Computed values

- pristine copper (111) substrate, C atom (in C5CrO5; bonded to O and Cr) of reacted Cr(CO)6 (split into C5CrO5 (on Cu) and CO (on Cu)), adsorbate coverage of 1.14 per nm²: RPBE ΔSCF on r²SCAN+rVV10 geometries (remark: not checked against measurements; other products may be lower; a charge-transfer final state, so the main line may lie higher) C 1s CLS with the bare substrate's work function added, vs. gaseous Cr(CO)6 (C site bonded to O and Cr) -2.69 eV
- post-reactive complex for Si(CH3)3(OCH3) + Si(O)(OSiH3)3 → Si(CH3)3(OCH2) + Si(OH)(OSiH3)3 (gas phase), doublet; second reactant: a molecular model of a non-bridging oxygen, which is an Si-O radical; surface modeled: silica: ωB97M-V//ωB97X-D3(BJ) (remark: not checked against measurements) enthalpy minus the summed enthalpies of the isolated reactants, all at 298 K -145.8 kJ/mol